Calculated properties

Task: estimate the ωB97M-V/SMD//B3LYP-D4 result for the second transition state in the aqueous cleavage of the Sc-O bond of Sc(OH)2(H2O)-OSi(OH)3 (a cluster model of a silicate of Sc) by F⁻ (3 further explicit waters, etchant at 1 mol/L, a path on which the metal first binds the new group; at this point: 2 H transfers).
Answer: WBI(Sc–O_leaving) 0.28, charge of the central Sc in Knizia's intrinsic atomic orbital scheme 1.36 e and leaving O atom charge (IAO) -0.92 e